Simulation summary

4H-silicon carbide, Mg substitutional on C (Mg_C), 4H, C k site, +4 charge state, off-center Mg, resembling a vacancy–interstitial pair by PBEsol (remark: from a small supercell, whose images affect the defect strongly; rough, as an atom is too loosely held to be harmonic) -> stretching force constant between Mg and C (the nearest C among the neighbors of Mg and of its starting site) 4.3 eV/Å², stretching force constant between Mg and Si (the nearest Si among the neighbors of Mg and of its starting site) 9.7 eV/Å², stretching force constant between Mg and Si (the 2nd to 3rd nearest Si among the neighbors of Mg and of its starting site) 7.1 eV/Å², stretching force constant between Mg and Si (the 4th nearest Si among the neighbors of Mg and of its starting site) 1.9 eV/Å²